{"compound": "tetragonal Sn₃AlCa₄(101) slab", "space_group": "I4/mcm", "system": "slab thickness = 8.0 Å", "method": "GGA-PBEsol", "work function Φ [eV]": 3.32}
{"compound": "tetragonal Bi₂YbO₄I", "space_group": "P4/mmm", "system": "S-for-O substitution, 1 in every 16 substituted", "method": "r2SCAN meta-GGA", "remark": "doubtful: two programs disagree under PBEsol", "ΔE_sub [eV]": 3.41}
{"compound": "trigonal Al₈Mg₃Ca", "space_group": "P3m1", "method": "SCAN+rVV10", "near-Fermi-level density of states (DOS, window half-width ≈ 0.4 eV) [states/eV per atom]": 0.422}
{"compound": "trigonal ZrCaTeO₆", "space_group": "P312", "system": "N-for-O substitution, 1 in every 18 substituted", "method": "AM05", "cell spin magnetic moment [μ_B]": 1, "maximum local spin moment [μ_B]": 0.556}